[r²SCAN] ScSn2TaO6 (Amm2, no. 38): formation energy = -2.54 eV/atom
[r²SCAN] RbLuO2 (P63/mmc, no. 194): formation energy = -2.96 eV/atom
[r²SCAN] ordered Na0.5Li0.5CaSb0.25As0.25P0.5 (Pm, no. 6): formation energy = -1.03 eV/atom
[SCAN] Ba2MgH6 (P-3m1, no. 164): formation energy = -0.58 eV/atom
[HSE] In2SnSb (R3m) (remark: doubtful: it includes the strain energy of another functional's geometry): formation energy = 0.09 eV/atom
[PBEsol+D3(BJ)] In4GeSb2Te (I-42m, no. 121): formation energy = -0.02 eV/atom
[SevenNet-0 (machine-learned potential)] Y3RuAl3Si2 (P-62m, no. 189): formation energy = -0.75 eV/atom
[GGA-PBEsol] TaPt8 (I4/mmm, no. 139): formation energy = -0.43 eV/atom
[GGA-PBEsol] B4CO4 (I-4): formation energy = -1.79 eV/atom
[HSE] CsAgI2 (P4/nmm, no. 129): formation energy = -1.11 eV/atom
[vdW-DF2] LaPt2Si (R-3m, no. 166): formation energy = -0.96 eV/atom
[GGA-PBEsol] K3BrI2 (P-3m1, no. 164): formation energy = -1.69 eV/atom
[r²SCAN] Sc4Te5S (P-1): formation energy = -1.52 eV/atom
[WC] SrYAl4 (I-4m2, no. 119): formation energy = -0.28 eV/atom
[vdW-DF] La2ScAu (P4mm): formation energy = -0.36 eV/atom
[PET-MAD-S 1.6 (machine-learned potential)] La3LuN2Se2F2 (Cm): formation energy = -2.65 eV/atom